DFT-LDA predicts that rhombohedral CsAgBr2 in R-3m, No. 166 has an electron band mass of 0.28 mₑ.

r2SCAN meta-GGA gives ScNbO4 in I41/a an electron band mass of 1.84 mₑ.

r2SCAN meta-GGA gives monoclinic SrAl4S7 in C2/c, No. 15 (remark: doubtful) an electron band mass of 0.86 mₑ.

DFT (PBEsol) gives monoclinic LiAg2NbSeS3 in Cm, No. 8 an electron band mass of 1.21 mₑ.

DFT-LDA predicts that Be2HgZnTe4 in P3m1 has an electron band mass of 0.09 mₑ.

DFT (PBEsol) gives rhombohedral Mg2Zn5Se2Te5 in R3m, No. 160 an electron band mass of 0.12 mₑ.

r2SCAN+rVV10 gives monoclinic Cd4S3Te in Cm, No. 8 an electron band mass of 0.13 mₑ.

MS0 predicts that MgZn3Se2Te2 in Cm has an electron band mass of 0.16 mₑ.

DFT-LDA predicts that rhombohedral In2Al5P4As3 in R3m, No. 160 has an electron band mass of 0.34 mₑ.

AK13 predicts that tetragonal MgTl2SnS4 in I-42m, No. 121 has an electron band mass of 0.47 mₑ.

BEEF-vdW predicts that tetragonal KAgTe in P4/nmm, No. 129 has an electron band mass of 0.15 mₑ.

r2SCAN meta-GGA predicts that tetragonal Ag2CoBr4 in I-42m, No. 121 (remark: doubtful) has an electron band mass of 5.93 mₑ.

r2SCAN meta-GGA predicts that monoclinic InAlBAs3 in Cm, No. 8 (remark: doubtful) has an electron band mass of 0.28 mₑ.

mBJ gives MgTlBi in F-43m an electron band mass of 0.25 mₑ.

DFT (PBEsol) predicts that tetragonal BeCd3Se4 in I-42m, No. 121 has an electron band mass of 0.10 mₑ.

HSE06 hybrid DFT predicts that Cu2SnSTeSe in P21 has an electron band mass of 0.09 mₑ.

r2SCAN+D3(BJ) gives trigonal InGa2Al3Se3S3 in P31m, No. 157 an electron band mass of 0.54 mₑ.

r2SCAN meta-GGA predicts that monoclinic Be3ZnSeTe3 in Pm, No. 6 has an electron band mass of 0.30 mₑ.

OFR2 predicts that monoclinic MgBeCd4Se2Te4 in C2, No. 5 has an electron band mass of 0.12 mₑ.

HSE06 hybrid DFT predicts that Al4PAs2Sb in R3m has an electron band mass of 0.32 mₑ.

rVV10 gives monoclinic SnGe3SeTe3 in Pm, No. 6 an electron band mass of 0.22 mₑ.

r2SCAN meta-GGA predicts that monoclinic MgCdHgSe3 in Cm, No. 8 has an electron band mass of 0.11 mₑ.

HISS predicts that Ge3Sn3Se2Te4 in C2/m (remark: doubtful) has an electron band mass of 0.21 mₑ.

r2SCAN+D4 gives tetragonal Rb2K2Na4SeS3 in I4mm, No. 107 an electron band mass of 0.30 mₑ.

r2SCAN meta-GGA gives triclinic Si2Sb2Te3Se3 in P1, No. 1 an electron band mass of 0.17 mₑ.

SOGGA gives orthorhombic LuTaO4 in Cmc2_1, No. 36 an electron band mass of 1.72 mₑ.

HSE06 hybrid DFT gives Mg2Zn3S3Te2 in R3m an electron band mass of 0.21 mₑ.

HISS gives cubic TiRuFeGe in F-43m, No. 216 an electron band mass of 0.50 mₑ.

r2SCAN meta-GGA predicts that orthorhombic Cs2MgI3Cl in Immm, No. 71 has an electron band mass of 0.44 mₑ.

DFT-LDA gives monoclinic In3GaSeS3 in Pm, No. 6 an electron band mass of 0.45 mₑ.

TASK gives tetragonal Sn2GeSi in P-4m2, No. 115 an electron band mass of 0.12 mₑ.

r2SCAN meta-GGA predicts that tetragonal In3P2Sb in P-4m2, No. 115 (remark: doubtful: the gap is so narrow that the bands may be inverted) has an electron band mass of 0.03 mₑ.